monoclinic VCa2N3 (C2/c)
functional: BSE on r2SCAN
nitrogen K-edge XANES linear dichroic signal: 2.51 Mb
Bethe-Salpeter exciton binding energy Eb of the first N 1s absorption peak: 0.7 eV

HgIn2Se3 (R3m)
functional: r2SCAN+rVV10
E_f: -0.43 eV atom⁻¹

orthorhombic PbHg5 (Pmmn), (011)-oriented surface
functional: r2SCAN+rVV10
surface energy σ: 0.48 J/m²

BaAu5 (P6/mmm), (11-21) surface
functional: r2SCAN+rVV10
WF: 3.82 eV

orthorhombic W3Ta4Ti (Pmmm)
functional: the Boltzmann equation for a metal (on r2SCAN's electron-phonon coupling, with PBEsol's spin-orbit correction)
electron MFP at 300 K (r²SCAN, incl. SOC correction if any): 5.8 nm
resistivity due to phonon scattering at 300 K, calculated with the r2SCAN functional and any correction for spin-orbit interaction: 18.98 micro-ohm cm
300 K resistivity of 8-nm-wide square nanowires from r2SCAN, corrected for spin-orbit interaction where applicable: 18.6 micro-ohm cm
r2SCAN Drude scattering time τ of electrons at 300 K, including any SOC correction: 8.9 fs
maximum-to-minimum directional resistivity ratio: 2.66
intrinsic (phonon-limited) resistivity along the easy transport direction at 300 K: 12.36 micro-ohm cm

rhombohedral TiY8N6 (R-3), (0001)-oriented surface
functional: DFT (PBEsol)
WF: 4.06 eV

orthorhombic Pa2CeO7 (Immm)
functional: HSE06 hybrid DFT
calculated E_gap: 2.23 eV

chalcopyrite BeGeAs2
functional: DD-r2SCANH with spin-orbit coupling
calculated E_gap: 1.21 eV

Na3Cu2FeO6 (C2/m)
functional: r2SCAN+U with independent particles and r2SCAN+U's gap, at long wavelengths
zero-frequency birefringence at the independent-particle level: 3.215
n(0) (IPA): 3.49

AlGe3C3N (Pm)
functional: r2SCAN meta-GGA
E_f: 0.00 eV atom⁻¹

Au4Tl2Sb (P-1)
functional: r2SCAN meta-GGA
E_f: -0.07 eV atom⁻¹

monoclinic Hf6C5O (C2/m)
functional: r2SCAN meta-GGA
average volume per atom: 12.4 Å^3/atom

PbGa2O4 (Ama2)
functional: r2SCANh
E_f: -1.86 eV atom⁻¹

orthorhombic Fe5B2 (Cmmm)
functional: r2SCAN meta-GGA
total magnetic moment per atom: 1.74 μB/atom

triclinic Mo5Ag4O17 (P-1)
functional: r2SCAN meta-GGA
total magnetic moment per atom: 0.00 μB/atom

hexagonal SnScH (P-6m2)
functional: r2SCAN meta-GGA
average volume per atom: 16.3 Å^3/atom

trigonal Mg2K2Si2O7 (P-31m)
functional: AMSET without the carriers' screening of phonons (r2SCAN's bands fitted to HSE06's, with spin-orbit coupling)
electron mobility at 600 K (AMSET): 14 cm²/Vs
peak n-type thermoelectric power factor S²σ at 600 K from AMSET: 1.5 μW/(cm K²)
S (AMSET, ne = 10¹⁹ cm⁻³, T = 600 K): -241 μV/K
zT_max (n-type, 600 K, assumed κ_lat): 0.08
μe (AMSET, 600 K, second-best axis): 15 cm²/Vs
polar optical phonon scattering rate of electrons in the pure crystal at 600 K: 279.9 per ps

tetragonal Ga3Os (P4_2/mnm)
functional: mBJ
calculated TB-mBJ direct–fundamental bandgap difference ΔEg: 0.29 eV

orthorhombic InLa2N (Cmcm)
functional: HSE06 hybrid DFT
calculated E_gap: 0.00 eV

orthorhombic CoFeO5P (Pnma)
functional: r2SCAN+U
thermal-conductivity-weighted median phonon mean free path Λ50 at 300 K (Boltzmann transport, r2SCAN with Hubbard U): 20.7 nm
Γ_4ph/Γ_total of heat-carrying phonons at 300 K (r2SCAN+U, BTE): 11.3 %

ZrCu5 (F-43m)
functional: r2SCAN meta-GGA
ρ: 8.56 g/cm3
energy relative to the most stable decomposition products: 0 meV per atom
crystal binding energy relative to isolated atoms: 4.32 eV atom⁻¹
DOS(EF): 0.63 per eV per atom

orthorhombic InNaP2Se6 (Fdd2), (100)-oriented surface
functional: r2SCAN meta-GGA
ionisation energy: 5.82 eV

Ruddlesden–Popper Sn2Sr3O7 (Cmc2_1)
functional: G0W0 from r2SCAN (with r2SCAN's spin-orbit coupling added)
calculated min. direct gap (G0W0, incl. SOC): 4.89 eV
calculated energy difference between the lowest direct and fundamental quasiparticle gaps (G₀W₀ including spin–orbit coupling): 0.18 eV

ScZr2In (P4/mmm)
functional: r2SCAN+rVV10
bulk modulus B0: 87 GPa

orthorhombic Pd2Se3 (Pmmn)
functional: r2SCAN+rVV10
average volume per atom: 23.7 Å^3/atom

Sr2Ir2Sn (C2/c)
functional: r2SCAN+rVV10
ρ: 9.23 g/cm3
energy relative to the most stable decomposition products: -21 meV per atom
crystal binding energy relative to isolated atoms: 5.04 eV atom⁻¹
DOS(EF): 0.19 per eV per atom

tetragonal TiCeGe (I4/mmm)
functional: r2SCAN meta-GGA
shear modulus: 48 GPa
E-modulus: 119 GPa

monoclinic Bi4SrS7 (Cm), (10-1)-oriented surface
functional: r2SCAN+rVV10
surface energy σ: 0.52 J/m²

orthorhombic SnInAgS4 (Imma)
functional: HSE06 with spin-orbit coupling where it matters, at 300 K
n-type DOS effective mass md* at the HSE06 level: 0.19 m_0

orthorhombic Hg3Te2Se (Imm2), temperature: 300
functional: Boltzmann equation in PET-MAD, on a structure that the potential relaxed and DFT didn't
remark: without scattering by electrons; metallic, and in good metals electrons carry most of the heat; the lattice part leaves out scattering by electrons, so may be too high
MLIP-BTE ⟨κ_lat⟩ at 300 K: 0.81 W/m·K
lattice thermal conductivity along the most conductive direction at 300 K from the Boltzmann transport equation with a machine-learned potential: 0.84 W/m·K
MLIP-BTE phonon thermal conductivity at 300 K, minimised over all directions: 0.76 W/m·K
ratio of maximum to minimum directional lattice thermal conductivity at 300 K from the Boltzmann transport equation with a machine learning interatomic potential: 1.12
isotropic average of κl at 300 K in the absence of isotopic disorder (MLFF-based Boltzmann transport calculation): 0.81 W/m·K
phonon thermal conductivity along a at 300 K from the BTE with MLIP force constants: 0.76 W/m·K

orthorhombic AlFeZr (Amm2)
functional: r2SCAN+DMFT at 600 K with a fixed double counting
resistivity change with the assumed scattering rate scaled by 0.1: 17 %
DMFT electronic thermal conductivity κe at 600 K: 11.2 W/m·K

La3BiO (Pm-3m)
functional: the Boltzmann equation for a metal (r2SCAN, scaled by Ziman's formula, with PBEsol's spin-orbit correction)
resistivity due to phonon scattering at 77 K, calculated with Ziman's formula: 13.90 micro-ohm cm